tetragonal AuIr2B2 [I4/mmm, No. 139] by DFT-r2SCAN => permittivity at 633 nm (ε1) 2.8, permittivity at 633 nm (ε2) 29
orthorhombic Al9Ni3Ca2 [Cmcm, No. 63] by DFT-r2SCAN => permittivity at 633 nm (ε1) 12, permittivity at 633 nm (ε2) 35
orthorhombic Sn2In6Pd [Amm2, No. 38] by DFT-r2SCAN => permittivity at 633 nm (ε1) -32, permittivity at 633 nm (ε2) 25
Ir3In2S2 [R-3m] by DFT-r2SCAN => permittivity at 633 nm (ε1) 5.7, permittivity at 633 nm (ε2) 21
Sr3Pt3Zn [Cmcm] by DFT-r2SCAN => permittivity at 633 nm (ε1) -1.8, permittivity at 633 nm (ε2) 11
hexagonal Ni6LaGe4 [P-6m2, No. 187] by DFT-r2SCAN => permittivity at 633 nm (ε1) -0.79, permittivity at 633 nm (ε2) 18
orthorhombic In6Ni6Sr [Immm, No. 71] by DFT-r2SCAN => permittivity at 633 nm (ε1) -4.6, permittivity at 633 nm (ε2) 14
Ba2Ni [P63mc] by r²SCAN+rVV10 => permittivity at 633 nm (ε1) -0.71, permittivity at 633 nm (ε2) 13
monoclinic ZrTeSe [C2/m, No. 12] by r²SCAN+rVV10 => permittivity at 633 nm (ε1) -0.87, permittivity at 633 nm (ε2) 16
orthorhombic Bi3PtSr [Pmn2_1, No. 31] by r²SCAN+rVV10 => permittivity at 633 nm (ε1) 0.64, permittivity at 633 nm (ε2) 17
tetragonal Ag3CuY4 [P4/mmm, No. 123] by DFT-r2SCAN => permittivity at 633 nm (ε1) -3.7, permittivity at 633 nm (ε2) 6.2
tetragonal Ga2AuPt2 [P4/mbm, No. 127] by DFT-r2SCAN => permittivity at 633 nm (ε1) -1.6, permittivity at 633 nm (ε2) 21
AuCu3-type Sn3Y [Pm-3m, No. 221] by DFT-r2SCAN => permittivity at 633 nm (ε1) -18, permittivity at 633 nm (ε2) 24
orthorhombic RhW3Ta4 [Pmmm, No. 47] by DFT-r2SCAN => permittivity at 633 nm (ε1) -7.0, permittivity at 633 nm (ε2) 28
Mg3Pd [Pmmn] by DFT-r2SCAN => permittivity at 633 nm (ε1) -12, permittivity at 633 nm (ε2) 14
tetragonal IrRuZrY [P4mm, No. 99] by DFT-r2SCAN => permittivity at 633 nm (ε1) -2.9, permittivity at 633 nm (ε2) 16
D022 Ga3Ta by DFT-r2SCAN => permittivity at 633 nm (ε1) 22, permittivity at 633 nm (ε2) 24
orthorhombic ordered Zr0.5Ti0.5Mo7 [Cmmm, No. 65] by DFT-r2SCAN => permittivity at 633 nm (ε1) -2.9, permittivity at 633 nm (ε2) 30
tetragonal Sn2PtPdSr [I-4m2, No. 119] by DFT-r2SCAN => permittivity at 633 nm (ε1) -4.6, permittivity at 633 nm (ε2) 8.4
hexagonal Zr5Ge3O [P6_3/mcm, No. 193] by DFT-r2SCAN => permittivity at 633 nm (ε1) 6.5, permittivity at 633 nm (ε2) 17
rhombohedral Zn2Cu7Sc3 [R-3m, No. 166] by DFT-r2SCAN => permittivity at 633 nm (ε1) -9.3, permittivity at 633 nm (ε2) 12
Eu2Sc2Sn2O [I4/mmm] by DFT-r2SCAN => permittivity at 633 nm (ε1) 4.4, permittivity at 633 nm (ε2) 13
SrCaAu2Bi2 [P-3m1] by r²SCAN+rVV10 => permittivity at 633 nm (ε1) 16, permittivity at 633 nm (ε2) 27
orthorhombic SnPtPr [Pnma, No. 62] by DFT-r2SCAN => permittivity at 633 nm (ε1) 0.45, permittivity at 633 nm (ε2) 12